Simulation summary

| crystal | method | remark | result |
|---|---|---|---|
| SrCl2(111)/tetragonal HfO2(001) | r2SCAN+rVV10 | - | ideal work of separation 0.479 J m⁻²; minimum distance across the interface d_min 2.68 Å; interface dipole (ID) -0.397 eV |
| LiCl(100)/Bi12GeO20(100) | r2SCAN+rVV10 | - | ideal work of separation 0.544 J m⁻²; minimum distance across the interface d_min 1.90 Å; interface dipole (ID) 0.113 eV |
| KF(100)/SrN2O6(100) | r2SCAN+rVV10 | - | ideal work of separation 0.171 J m⁻²; minimum distance across the interface d_min 2.99 Å; interface dipole (ID) 0.0352 eV |
| InSe(0001) (P63/mmc)/Pb3O4(110) | r2SCAN+rVV10 | - | ideal work of separation 0.248 J m⁻²; minimum distance across the interface d_min 3.13 Å; interface dipole (ID) 0.0713 eV |
| Gd3GaO6(110)/K2PdCl4(201) | r2SCAN+rVV10 | - | ideal work of separation 0.536 J m⁻²; minimum distance across the interface d_min 2.53 Å; interface dipole (ID) 0.926 eV |
| SrF2(110)/SrGd2O4(001), coincidence cell 2 | r2SCAN+rVV10 | - | ideal work of separation 0.873 J m⁻²; minimum distance across the interface d_min 2.30 Å; interface dipole (ID) -1.25 eV |
| BaMoO3(110)/ThO2(110) | r2SCAN+rVV10 | this method failed a lab check: work of separation | ideal work of separation 1.44 J m⁻² |
| CaMg2Sb2(10-11)/InN(10-10) | r2SCAN+rVV10 | - | ideal work of separation 1.27 J m⁻²; minimum distance across the interface d_min 2.00 Å; interface dipole (ID) -0.746 eV |
| Cd(0001)/K2Te(111) | r2SCAN+rVV10 | this method failed a lab check: work of separation | ideal work of separation 0.423 J m⁻² |
| BaF2(111)/tetragonal ZrO2(101) | r2SCAN+rVV10 | - | ideal work of separation 0.988 J m⁻²; minimum distance across the interface d_min 2.10 Å; interface dipole (ID) -1.19 eV |
| KH(100)/cubic CdS(110) | r2SCAN+rVV10 | - | ideal work of separation 0.729 J m⁻²; minimum distance across the interface d_min 1.87 Å; interface dipole (ID) -3.52 eV |
| Fm-3m Pd(100) on Pm-3m BaZrO3(100), fit 2 | r2SCAN+rVV10 | this method failed a lab check: work of separation | ideal work of separation 1.58 J m⁻² |
| Cmc21 Ge2ON2(110) on P63mc AlN(11-20) | r2SCAN+rVV10 | - | ideal work of separation 3.49 J m⁻²; minimum distance across the interface d_min 1.84 Å; interface dipole (ID) 0.0943 eV |
| PdAs2(100)/BaSnO3(100) | r2SCAN+rVV10 | this method failed a lab check: work of separation | ideal work of separation 1.31 J m⁻² |
| Fm-3m CaF2(110) on Fd-3m MgSc2S4(110) | r2SCAN+rVV10 | - | ideal work of separation 0.614 J m⁻²; minimum distance across the interface d_min 1.98 Å; interface dipole (ID) -1.67 eV |
| ZnF2(100)/CaMg2N2(0001) | r2SCAN+rVV10 | - | ideal work of separation 1.02 J m⁻²; minimum distance across the interface d_min 1.96 Å; interface dipole (ID) 2.51 eV |
| Pt(110)/TiW(111) [bcc (111)], coincidence cell 4 | r2SCAN+rVV10 | - | ideal work of separation 7.51 J m⁻²; minimum distance across the interface d_min 2.52 Å; Φ(Pt) − Φ(TiW) 2.10 eV |
| Fe4N(100)/SrTiO3(100) | r2SCAN+rVV10 | this method failed a lab check: work of separation | ideal work of separation 3.23 J m⁻² |
| MoSe2(0001)/CrCl3(0001) | r2SCAN+rVV10 | - | ideal work of separation 0.280 J m⁻²; minimum distance across the interface d_min 3.72 Å; interface dipole (ID) -0.00876 eV |
| TbAs(100)/NaBr(100), coincidence cell 2 | r2SCAN+rVV10 | this method failed a lab check: work of separation | ideal work of separation 0.288 J m⁻² |
| WO3(001)/CdO(100) | r2SCAN+rVV10 | - | ideal work of separation 0.372 J m⁻²; minimum distance across the interface d_min 2.43 Å; interface dipole (ID) 1.73 eV |
| BaMoO3(110)/Li3Sb(110) | r2SCAN+rVV10 | this method failed a lab check: work of separation | ideal work of separation 1.34 J m⁻² |
| V2B3(010)/tetragonal GeO2(110) | r2SCAN+rVV10 | this method failed a lab check: work of separation | ideal work of separation 2.43 J m⁻² |
| K3Sb(0001)/Xe(100) | r2SCAN+rVV10 | - | ideal work of separation 0.0967 J m⁻²; minimum distance across the interface d_min 3.72 Å; interface dipole (ID) 0.140 eV |
| HfC(100)/Nb3Au(100) | r2SCAN+rVV10 | - | ideal work of separation 2.98 J m⁻²; minimum distance across the interface d_min 2.06 Å; Φ(HfC) − Φ(Nb3Au) 0.127 eV |
| La4Ti3O12(01-12)/InSe(0001) (P63/mmc) | r2SCAN+rVV10 | - | ideal work of separation 0.354 J m⁻²; minimum distance across the interface d_min 3.08 Å; interface dipole (ID) -0.280 eV |
| Fm-3m TiN(100) on Pm-3m NbO(100), fit 2 | r2SCAN+rVV10 | - | ideal work of separation 2.31 J m⁻²; minimum distance across the interface d_min 2.16 Å; Φ(TiN) − Φ(NbO) -0.204 eV |
| TiSi2(010) (Cmcm)/Na2Te(111) | r2SCAN+rVV10 | this method failed a lab check: work of separation | ideal work of separation 0.564 J m⁻² |
| MgAl2O4(110)/Ge(110) | r2SCAN+rVV10 | - | ideal work of separation 1.10 J m⁻²; minimum distance across the interface d_min 1.94 Å; interface dipole (ID) -1.36 eV |
| Pt(100)/WC(10-10), coincidence cell 3 | r2SCAN+rVV10 | - | ideal work of separation 5.53 J m⁻²; minimum distance across the interface d_min 2.16 Å; Φ(Pt) − Φ(WC) 0.279 eV |
| YScO3(001)/orthorhombic BaTiO3(010) | r2SCAN+rVV10 | - | ideal work of separation 2.75 J m⁻²; minimum distance across the interface d_min 2.04 Å; interface dipole (ID) 0.269 eV |
| P42/mnm RuO2(110) on P63/mmc La(0001) | r2SCAN+rVV10 | - | ideal work of separation 4.94 J m⁻²; minimum distance across the interface d_min 2.23 Å; Φ(RuO2) − Φ(La) 2.22 eV |